crystal & space group & case & theory & remark & result & lab value \\
\hline
zinc tantalate (ZnTa$_{2}$O$_{6}$) & C2/m & at 20 GPa & PBEsol & - & cell parameter a 9.418 Å; unit-cell parameter b 3.646 Å; unit cell dimension c 6.108 Å; mass density 9.077 g/cm^3; mean distance to the closest neighbouring atom 1.852 Å; minimum distance from Zn to its nearest neighbors 1.840 Å & - \\
Ge$_{2}$InSbTe$_{5}$ & Cm & +1.5% biaxial strain in the (100) plane & PBE & doubtful: the gap is so narrow that the bands may be inverted & m$_{e}$* 0.35 m0 & - \\
ordered Sn$_{0.25}$Ge$_{0.75}$ & P3m1 & +1% biaxial strain in the (11-20) plane & revPBE+D3(BJ) & - & near-Fermi-level density of states (DOS, window half-width ≈ 0.2 eV) 0.071 states/eV per atom & - \\
Ta3Hf2N5 & Amm2 & - & MACE-MPA-0 (machine-learned potential) & - & bulk modulus B 340 GPa & - \\
Cd$_{3}$Ag$_{2}$Au$_{3}$Pd$_{4}$ & P$\bar{3}$m1 & - & MS2 & doubtful: it includes the strain energy of another functional's geometry & formation energy -0.22 eV atom⁻¹ & - \\
Mn$_{2}$Ge$_{2}$Se$_{3}$Te & Pm & - & LDA (VWN) & - & near-Fermi-level density of states (DOS, window half-width ≈ 0.2 eV) 0.321 states/eV per atom; spin polarization near E$_{F}$ -12.49 %; maximum local spin moment 4.214 μB & - \\
AsGaAlSb3 & Imm2 & - & PW91 & - & near-Fermi-level density of states (DOS, window half-width ≈ 0.2 eV) 0.286 states/eV per atom & - \\
Hg2SeTe & Amm2 & - & PBE & - & calculated electronic band gap 0.00 eV & - \\
InB$_{2}$N$_{3}$ & Amm2 & - & LDA & - & m$_{e}$* 0.44 m0 & - \\
InGaPSb & Pmm2 & - & PET-OMAD-S (machine-learned potential) & without LO-TO splitting & highest optical phonon frequency at Γ 297 cm-1 & - \\
wurtzite gallium nitride & P6$_{3}$mc & - & PET-MAD-S 1.6 (machine-learned potential) & - & bulk modulus B 189 GPa & bulk modulus = 210 GPa (hexagonal, Voigt average of measured single-crystal stiffnesses) \\
CdSn3O4 & - & sheet, on the lattice of MgSn3O4 & HSE06@PBE & doubtful & E$_{vac}$ − E$_{CBM}$ 3.87 eV & - \\
Cr3Mn3Ge2 & P-6m2 & - & MACE-MPA-0 (machine-learned potential) & - & atomic volume 12.1 Å3/atom & - \\
PtCo$_{3}$Fe$_{4}$ & Cmmm & -1% uniaxial strain along [010] & PBEsol & - & atomic volume 11.6 Å3/atom & - \\
MoW$_{2}$Si$_{6}$ & C222 & -2% biaxial strain in the (010) plane & PET-OMAD-S (machine-learned potential) & - & lowest optical-branch frequency at the BZ center (negative for an imaginary mode) 148.5 cm-1 & - \\
TaSi & P6$_{3}$/mmc & at 4.5 GPa & PBE & - & atomic volume 20.2 Å3/atom & - \\